| formula | space group | case | functional | theoretical band gap [eV] |
|---|---|---|---|---|
| Mn4SnSb3 | P-6m2 | ↑↑ spin arrangement | mBEEF | 0.0 |
| VReS4 | Cm | at 4 GPa | PBEsol+DMFT | 0.0 |
| Ru2B3 | P63/mmc | shear strain of +2.25% between the [11-20] and [0001] directions | revTPSS | 0.0 |
| Li4Zn3 | P6/mmm | - | r²SCAN | 0.0 |
| Ti5Al2C3 | R-3m | +2% uniaxial strain along [11-20], other dimensions held | HSE | 0.0 |
| Mg4SiGe3P2As6 | P1 | -0.75% [001] uniaxial strain | EV93 | 1.6 |
| TaWS2Se2 | R3m | - | HSE06+D3(BJ) | 0.0 |
| Nb4ZnC2As | P-6m2 | under biaxial strain of -0.75% in the (0001) plane | GGA-PBEsol | 0.0 |